DFT results

With DFT (r2SCAN), we obtain for copper replacing platinum (CuPt) (next to 8 Co, 2 Nb and 2 Ti) in Ti2NbCo6Pt3 (Pm) (1 in every 6 substituted) a length of lattice vector a of 5.249 Å, a b lattice parameter of 3.702 Å, a unit-cell edge length c of 8.321 Å, a mean dopant–neighbour distance over the 12 closest atoms of 2.599 Å and a change in average atomic volume of 0.972 %.
Calculations on antiperovskite Cr3PtN with DFT-PBEsol (remark: not the ground state; doubtful) yield a mean density of states in a window of roughly ±0.4 eV centred on E_F of 1.252 states/eV per atom.
Calculations on the ordered InP0.75Sb0.25 (11-20) surface (R3m) (10.7 Å thick film) with DFT-PBEsol yield an ionization energy of 4.87 eV.
With optPBE-vdW, we obtain for a neutral C vacancy (next to 3 Mo and 3 W) in W3MoC4 (P-6m2) (32-atom cell) a mean density of states in a window of roughly ±0.4 eV centred on E_F of 0.260 states/eV per atom.